DFT results

Calculations on ZrN (zirconium(III) nitride) [P6$_{3}$/mmc] with DFT-PBEsol yield a unit-cell edge length a of 3.165 Å, a cell parameter along the c axis of 5.441 Å, a density of 7.404 g cm⁻³, an average nearest-neighbour interatomic distance of 2.278 Å and a minimum nearest-neighbour distance of 2.278 Å. When ZrN (Fm-3m) is measured, the density is 7.35 g/cm³ (theoretical full density).

With DFT-PBEsol, we obtain for the Zn$_{\mathrm{Al}}$ defect (site 1 of 2) in D022 tantalum trialuminide (2.08% Zn) a unit-cell edge length a of 3.829 Å, a cell parameter along the c axis of 8.506 Å, an average nearest-neighbor distance at the 12-coordinate dopant site of 2.802 Å and a change in average atomic volume of -0.042 %.

With DFT-PBEsol, we obtain for the Fe$_{\mathrm{Cu}}$ defect in fluorite-type Al$_{2}$Cu (1 in 8) a unit-cell edge length a of 5.716 Å, an average nearest-neighbor distance at the 8-coordinate dopant site of 2.418 Å and a change in average atomic volume of -0.258 %.

Calculations on vacancy-ordered double perovskite cesium hexachloroplatinate(IV) with DFT-PBEsol yield a unit-cell edge length a of 10.21 Å. When it is measured, a = 10.215 Å (cubic).

With DFT-PBEsol, we obtain for Ga$_{2}$AlP$_{2}$Sb [Imm2] (under -2.25% of biaxial strain in the (001) plane ({001} on the underlying tetragonal axes)) a unit-cell edge length a of 3.920 Å, a lattice constant b of 3.922 Å and a cell parameter along the c axis of 17.38 Å.

With DFT-r2SCAN, we obtain for the B$_{\mathrm{C}}$ defect (next to 2 Hf and 4 Ta) in HfTa$_{3}$C$_{4}$ [Pm$\bar{3}$m] (1 in 16) a unit-cell edge length a of 4.511 Å, an average nearest-neighbor distance at the 6-coordinate dopant site of 2.257 Å and a change in average atomic volume of 0.516 %.

With DFT-PBEsol, we obtain for the Hf$_{\mathrm{Nb}}$ defect in TaNbAsP [Imm2] (1 in 9) a unit-cell edge length a of 3.357 Å, a lattice constant b of 3.401 Å, a cell parameter along the c axis of 11.48 Å, an average nearest-neighbor distance at the 6-coordinate dopant site of 2.596 Å and a change in average atomic volume of 0.640 %.

Calculations on the Ag$_{\mathrm{Hg}}$ defect (8-fold site) in Li$_{4}$MgHg$_{2}$Ge [R3m] (1 in 8) with DFT-PBEsol yield a unit-cell edge length a of 4.538 Å, a cell parameter along the c axis of 22.85 Å, an average nearest-neighbor distance at the 8-coordinate dopant site of 2.753 Å and a change in average atomic volume of -0.961 %.

With DFT-PBEsol, we obtain for the N$_{\mathrm{O}}$ defect (site 1 of 6) in Ti$_{5}$VO$_{10}$ [Amm2] (10% N) a unit-cell edge length a of 9.865 Å, a lattice constant b of 3.825 Å, a cell parameter along the c axis of 9.474 Å, an average nearest-neighbor distance at the 4-coordinate dopant site of 1.983 Å and a change in average atomic volume of -1.000 %.

With DFT-PBE, we obtain for Co$_{2}$NiSi$_{6}$ [I4/mmm] a unit-cell edge length a of 3.799 Å, a cell parameter along the c axis of 16.12 Å, a density of 4.926 g cm⁻³, an average nearest-neighbour interatomic distance of 2.313 Å and a minimum nearest-neighbour distance of 2.301 Å.

Calculations on Ga2AsCl [Pmn21] with DFT-PBEsol yield a unit-cell edge length a of 3.965 Å, a lattice constant b of 8.435 Å, a cell parameter along the c axis of 5.018 Å, a density of 4.944 g cm⁻³, an average nearest-neighbour interatomic distance of 2.422 Å and a minimum nearest-neighbour distance of 2.379 Å.

Calculations on In2PAs [Cm] with DFT-PBEsol yield a unit-cell edge length a of 15.67 Å, a lattice constant b of 4.225 Å, a cell parameter along the c axis of 10.08 Å, a density of 5.204 g cm⁻³, an average nearest-neighbour interatomic distance of 2.575 Å and a β (conventional cell) of 105.7 deg.